Simulation summary

wurtzite SiGe (P63mc) by PBEsol → C33 189.7 GPa, C44 44.26 GPa, Poisson's ratio νH in the Hill approximation 0.221, Vickers hardness HV from an empirical formula 8.461 GPa, isotropic aggregate VP 6.333 km s⁻¹, aggregate shear-wave velocity VS 3.788 km s⁻¹